At the PBEsol level, a neutral O interstitial in perovskite Ti3AlC (40-atom simulation cell) shows a density of states N(E) averaged over approximately E_F ± 0.4 eV of 0.627 states/eV per atom.
At the PBE0@PBE level, the (010) face of orthorhombic Ge2N2O in Cmc2_1 (11.6 Å thick film) shows a calculated E_g (direct) of 3.988 eV.
According to PBEsol, the (11-20) surface of GaAl4P3Sb2 in R3m (4.1 Å film) has a mean NN distance of 2.395 Å, an extent of the slab's atomic coordinates along the surface normal of 3.083 Å and a minimum interatomic distance of 2.287 Å.
According to PBEsol, the (110) surface of NaPb in P4/mmm (4.8 Å film) has a density of states N(E) averaged over approximately E_F ± 0.2 eV of 0.758 states/eV per atom.
According to LDA, C40 TaSi2 has a density of states N(E) averaged over approximately E_F ± 0.4 eV of 0.302 states/eV per atom.
According to PBE, orthorhombic BaPbTi2O6 in Amm2 has a volume per atom of 13.3 Å³ per atom.
At the PBE level, the (111) face of fcc Au (12.0 Å thick film) shows a work function Φ of 5.20 eV. As measured, it has a work function of 5.3 eV (single crystal, (111) face).
At the optB88-vdW level, a (110) thin film of MgTiAgTl (about 10 Å thick, with lead in place of the outermost thallium) shows a net magnetic moment μ of 0.03 μ_B/atom.
According to PBE, rhombohedral ZnSnBi2 in R3m has a density of states N(E) averaged over approximately E_F ± 0.2 eV of 0.178 states/eV per atom and an average band velocity magnitude at E_F of 5.646 10⁵ m/s.
According to revPBE, the (10-10) face of wurtzite GaN (5.6 Å thick film) (remark: doubtful: it includes the strain energy of another functional's geometry) has a surface energy of 1.41 J/m².
According to HSE06@PBE, a neutral Se vacancy (site 1 of 3) in trigonal ordered InSe0.75S0.25 in P3m1 (32-atom simulation cell) has a calculated largest eigenvalue gap in the neighborhood of the Fermi level of 0.826 eV and a calculated energy gap between occupied and unoccupied states of 0.826 eV.
At the HSE06@PBE level, the (100) face of alpha-cristobalite-like CO2 (4.1 Å thick film) shows a calculated E_g (direct) of 6.971 eV.